Computed values

Calculations on a neutral vacant O site (Va_O) (next to 1 Ta and 1 Ti) in barium titanium tantalum oxide (Ba2TiTaO6) [P4/mmm] (30-atom cell) with DFT (PBEsol) yield a density of states within about 0.4 eV of the Fermi level of 0.292 states/eV per atom.
Calculations on substitutional Zn on the Al site (Zn_Al) (next to 2 N) in In2Al2N3P [Pmm2] (1 in 8) with optB88-vdW yield a density of states within about 0.4 eV of the Fermi level of 0.088 states/eV per atom.
With r²SCAN+D3(BJ), we obtain for Pd substituting for Au (next to 2 Ag and 10 Au) in AgAu7 [Fm-3m] (1 in 28) a density of states within about 0.4 eV of the Fermi level of 0.264 states/eV per atom.
Calculations on manganese nickel phosphide (MnNiP) [P-62m] with vdW-DF-cx yield a density of states within about 0.4 eV of the Fermi level of 0.659 states/eV per atom, a spin polarisation near the Fermi level of -46.99 % and a largest spin moment on one atom of 2.283 μB.
Calculations on titanium niobium nitride (Ti3Nb2N5) [I4/mmm] with DFT-LDA yield a density of states within about 0.4 eV of the Fermi level of 0.404 states/eV per atom.
With DFT (r2SCAN), we obtain for B2 ScRu [Pm-3m] a density of states within about 0.4 eV of the Fermi level of 0.791 states/eV per atom, a shear modulus (Hill average) of 56.77 GPa, a Young's modulus (Hill average) of 151.4 GPa, an elastic constant C11 of 262.8 GPa, an elastic constant C12 of 95.56 GPa and an elastic constant C44 of 43.61 GPa. In experiments on it, the Young's modulus is 155 GPa (B2).
With vdW-DF-cx, we obtain for substitutional Bi on the Nb site (Bi_Nb) in WNbS2Se2 [P3m1] (1 in 4) a density of states within about 0.4 eV of the Fermi level of 0.267 states/eV per atom.
Calculations on a neutral vacant Se site (Va_Se) in a sheet of niobium selenide (NbSe2) (under +2.4% of biaxial strain in its plane, 36-atom cell) with GFN1-xTB (tight binding) yield a density of states within about 0.4 eV of the Fermi level of 1.035 states/eV per atom.
With DFT (PBE), we obtain for Cu substituting for Mn in L12 MnPt3 [Pm-3m] (1 in 8) a density of states within about 0.4 eV of the Fermi level of 0.860 states/eV per atom, a spin polarisation near the Fermi level of 24.64 %, a net spin moment of the cell of 29.26 μB and a largest spin moment on one atom of 3.783 μB.
With PBE+D4, we obtain for neutral antisite Ga on the Al sublattice (Ga_Al) (site 3 of 3) in gallium aluminum arsenide (GaAl5As6) [C2/m] (36-atom cell) a density of states within about 0.4 eV of the Fermi level of 0.294 states/eV per atom.
With DFT (PBEsol), we obtain for Zn substituting for Al (next to 8 Al, 1 Nb and 3 Ti) in TiNbAl6 [C2/m] (5.56% Zn) a density of states within about 0.4 eV of the Fermi level of 0.358 states/eV per atom.
With DFT (PBE), we obtain for neutral antisite Ta on the W sublattice (Ta_W) in TaW2 intermetallic [Fmmm] (36-atom cell) a density of states within about 0.4 eV of the Fermi level of 0.527 states/eV per atom.